β-CdAu by PW91 (remark: doubtful) => average v_F 15.38 10⁵ m/s
Al3In (I4/mmm), -2% biaxial strain in the (001) plane by LDA (remark: doubtful) => average v_F 15.06 10⁵ m/s
ordered CeTe0.5S0.5 (No. 123), (100) plane strained biaxially by +1% by GGA-PBEsol => average v_F 0.978 10⁵ m/s, largest on-site spin moment 0.719 μB, strain energy 2.237 meV/atom, average in-plane normal stress (+ tensile, − compressive) 1.257 GPa
H2 Hf1 (No. 139), in the unit cell of TiH2 by GGA-PBEsol (remark: doubtful) => average v_F 4.543 10⁵ m/s
Ba1 Sc2 Zr1 (No. 187), in the unit cell of BaY2Zr by GGA-PBEsol (remark: doubtful) => average v_F 1.948 10⁵ m/s
Pd3Sn (P-6m2), +1.2% biaxial strain in the (0001) plane by LDA => average v_F 3.936 10⁵ m/s, strain energy 1.496 meV/atom, average in-plane normal stress (+ tensile, − compressive) 1.396 GPa
Ag1 Ga1 O1 Te1 (No. 160) by GGA-PBEsol (remark: doubtful) => average v_F 6.650 10⁵ m/s
Cd1 S2 Sn1 (No. 99) by LDA => average v_F 3.951 10⁵ m/s
Ba1 Si1 (No. 63) by GGA-PBEsol (remark: doubtful) => average v_F 2.885 10⁵ m/s
rhombohedral Sb (R-3m), -1.5% biaxial strain in the (0001) plane, other dimensions held by revPBE+D3(BJ) => average v_F 6.230 10⁵ m/s, strain energy 6.144 meV/atom, average in-plane normal stress (+ tensile, − compressive) -1.846 GPa
As1 Br1 Sn2 (No. 38), at 2 GPa by LDA => average v_F 5.047 10⁵ m/s
Ag1 Co2 Ta1 (No. 225), in the unit cell of TaRu2Ag by GGA-PBE => average v_F 2.668 10⁵ m/s, largest on-site spin moment 0.000 μB
SiPb (P63/mmc) by revPBE (remark: doubtful) => average v_F 9.961 10⁵ m/s
Ti2SeS (Imm2) by LDA => average v_F 2.323 10⁵ m/s
ZrHfSi2 (Pmmm) by GGA-PBE (remark: doubtful) => average v_F 3.671 10⁵ m/s
B2 IrAl, at 4 GPa by GGA-PBE => average v_F 4.510 10⁵ m/s, ħω_p (directional average) 4.380 eV, ρ_0λ averaged over transport directions 23.03 10⁻¹⁶ Ω m²
TiWN2 (P-3m1), at 15 GPa by GGA-PBE (remark: doubtful) => average v_F 4.154 10⁵ m/s
AuCu3-type ScIn3 (Pm-3m) by GGA-PBE (remark: doubtful) => average v_F 5.728 10⁵ m/s
Ca1 Sn1 (No. 63), +1% [001] uniaxial strain by WC (remark: doubtful) => average v_F 4.138 10⁵ m/s
PtCoO2 (R-3m) by WC => average v_F 6.659 10⁵ m/s
Fe1 Mn1 Ni1 (No. 44), (001) plane strained biaxially by -2.4% by GGA-PBEsol (remark: doubtful) => average v_F 2.186 10⁵ m/s, strain energy 23.58 meV/atom, average in-plane normal stress (+ tensile, − compressive) -16.04 GPa
H1 Ni1 (No. 225) by GGA-PBE => average v_F 4.279 10⁵ m/s
TaSn (P-3m1) by GGA-PBE => average v_F 3.776 10⁵ m/s
InBi (Pmmn), -3% biaxial strain in the (001) plane by r²SCAN+D4 (remark: doubtful) => average v_F 10.19 10⁵ m/s
Pd1 Rh3 (No. 221) by GGA-PBE (remark: doubtful) => average v_F 2.950 10⁵ m/s
Mn1 Rh1 Ti2 (No. 123) by GGA-PBEsol => average v_F 3.323 10⁵ m/s
ordered Zr0.5Ti0.5Ge (No. 166), under uniaxial strain of +1.6% in the [0001] direction, other dimensions fixed by LDA (remark: doubtful) => average v_F 3.651 10⁵ m/s
hcp Ag (P63/mmc) by PW91 (remark: doubtful) => average v_F 13.02 10⁵ m/s
4H-Cu by GGA-PBEsol (remark: doubtful) => average v_F 10.36 10⁵ m/s
Bi1 Pd1 (No. 194) by LDA (VWN) (remark: doubtful) => average v_F 8.228 10⁵ m/s
Ag2CuBi (P3m1) by BLYP (remark: doubtful) => average v_F 8.285 10⁵ m/s
TbN (Fm-3m), +0.8% uniaxial strain along [111] by GGA-PBEsol => average v_F 0.666 10⁵ m/s, largest on-site spin moment 6.018 μB; vs measured: unstrained TbN (rock salt, Fm-3m): ordered moment = 7 μB (for Tb)